First-principles data

Y2InTe4 (R-3m) by optB86b-vdW -> net spin moment 0.00 Bohr magnetons per atom